Simulation summary

the AlGeSe (10-10) surface in P63mc was studied in r²SCAN+rVV10, where its γ_surf equals 0.85 J/m^2.

Cu2NiIn in C2/m was studied in DFT-r2SCAN, where its net magnetization equals 0.00 μB/atom.

Mn2Nb9S6 in P-62m was studied in r²SCAN+rVV10, where its formation energy from the elements equals -0.81 eV/atom.

Within DFT-r2SCAN, InRuO4 in Pbcn is found to have a theoretical density of 6.64 g cm⁻³, an energy above the convex hull of competing phases of 1 meV per atom and a cohesive energy of 4.71 eV/atom.

Within DFT-r2SCAN, MgMnSn in F-43m is found to have a calculated energy gap of 0.28 eV.

Within DFT-r2SCAN, MgNb in C2/m (spin-restricted) is found to have a calculated energy gap of 0.00 eV.

Within DFT-r2SCAN, barium monoferrite (BaFe2S4) is found to have a theoretical density of 3.90 g cm⁻³, an energy above the convex hull of competing phases of 9 meV per atom and a cohesive energy of 4.48 eV/atom.

MoCoPt2 in P63/mmc was studied in DFT-r2SCAN, where its net magnetization equals 0.00 μB/atom.

Within DFT-r2SCAN, Zr3Mo3B2CN3 in Amm2 is found to have an incompressibility of 286 GPa.

Within DFT-r2SCAN, TlGeSe3 in P21/c is found to have a theoretical density of 5.54 g cm⁻³, an energy above the convex hull of competing phases of 24 meV per atom and a cohesive energy of 3.07 eV/atom.

Ba2CrOsO6 in P63mc was studied in DFT-r2SCAN, where its theoretical density equals 7.56 g cm⁻³, its energy above the convex hull of competing phases equals -40 meV per atom and its cohesive energy equals 5.66 eV/atom.

ordered W0.8Mo0.2 in I4/m was studied in DFT-r2SCAN, where its mean atomic volume equals 15.8 Å³/atom.

PdIn2SiSe6 in P-1 was studied in r²SCAN+rVV10, where its formation energy from the elements equals -0.54 eV/atom.

Within DFT-r2SCAN, the La3Mn2N6 (110) surface in I4/mmm is found to have a γ_surf of 0.81 J/m^2.

Bi2PdHfSe6 in P1 was studied in r²SCAN+rVV10, where its net magnetization equals 0.00 μB/atom.

orthorhombic triiron boride was studied in DFT-r2SCAN, where its net magnetization equals 1.79 μB/atom.

nickel metasilicate (NiSiO3) in P-62m (spin-restricted) was studied in r²SCAN+U+rVV10, where its G-modulus equals 22.8 GPa and its modulus of elasticity in tension equals 59.2 GPa.

Hf5Fe2Cu in P4mm was studied in DFT-r2SCAN, where its mean atomic volume equals 17.4 Å³/atom.

Within r²SCAN+rVV10, GeSbBr8 in P-1 is found to have a theoretical density of 4.25 g cm⁻³, an energy above the convex hull of competing phases of 54 meV per atom and a cohesive energy of 2.42 eV/atom.

Within DFT-HSE06, YScAl2O6 in C2/c is found to have a calculated energy gap of 6.54 eV.

Within DFT-r2SCAN, the (11-1) surface of V3O7 in C2/c is found to have a γ_surf of 0.41 J/m^2.

Ru2Cu4Si in I4/mmm was studied in DFT-r2SCAN, where its formation energy from the elements equals -0.09 eV/atom.

Within DFT-HSE06, La2FeMoO6 in P21/c is found to have a calculated energy gap of 1.39 eV. Measurements on LaFe0.5Mo0.5O3 (alloy, perovskite) find an optical gap of 2.03 eV (ceramic, 298 K, direct allowed transition, diffuse reflectance).

TiCoNi2Sb4 in P2/m was studied in r²SCAN+rVV10, where its formation energy from the elements equals -0.25 eV/atom.